First-principles data

Calculations on pyrite-type TiO2 (space group Pa-3) with MVS yield a theoretical bandgap energy of 1.8 eV. Measurements on TiO2 (phase not stated) find a band gap of 3.05 eV (above 800 K).

With DSH, we obtain for octafluoronaphthalene (C10F8) (under an applied pressure of 0.5 GPa) a theoretical bandgap energy of 5.9 eV.

Calculations on TaW3C2N2 (space group Cm) (uniaxially strained by +1.6% along [001], zero transverse strain) with SCAN yield a theoretical bandgap energy of 0.0 eV.

Calculations on ordered Cu2Al0.5In0.5S3 (space group Cm) (uniaxial [001] strain of -1%) with rev-vdW-DF2 yield a theoretical bandgap energy of 0.0 eV.

Calculations on Hf4AlC3 (space group P6_3/mmc) ((11-20) in-plane biaxial strain of +1%, no out-of-plane cell relaxation) with MS-PBEl yield a theoretical bandgap energy of 0.0 eV.

With PBEsol, we obtain for LaRhP (space group I4_1md) a theoretical bandgap energy of 0.0 eV. Measurements on it find a band gap of 0 eV (a metal, no gap).

Calculations on C4H5IN2O (space group P-1) ((010) in-plane biaxial strain of -4.5%, no out-of-plane cell relaxation) with LDA yield a theoretical bandgap energy of 3.2 eV.

Calculations on Au4TeSe5 (space group I4/m) with HSE06 yield a theoretical bandgap energy of 0.0 eV.

Calculations on Ni4Cu5Ru3 (space group P3m1) with r2SCAN yield a theoretical bandgap energy of 0.0 eV.

Calculations on TiMoInC (space group P63mc) with HSE03 yield a theoretical bandgap energy of 0.0 eV.

With revM11, we obtain for MgAg2GeSe4 (space group Fmm2) a theoretical bandgap energy of 5.5 eV.

Calculations on Pu4As3P (space group Pm-3m) (+1% biaxial strain in the (001) plane) with HSE06 yield a theoretical bandgap energy of 0.0 eV.

Calculations on Co4PtCu (space group P-6) with r2SCAN+SOC yield a theoretical bandgap energy of 0.0 eV.

With HSE06, we obtain for ordered PdCoSi0.75Ge0.25 (space group I4mm) a theoretical bandgap energy of 0.0 eV.

Calculations on BaAl2HfO6 (space group P4/mmm) with r2SCAN yield a theoretical bandgap energy of 2.5 eV.

Calculations on Cr2Ir3Pt3 (space group Fmmm) (lattice fixed to that of Cr2Co3Ir3) with HISS yield a theoretical bandgap energy of 0.0 eV.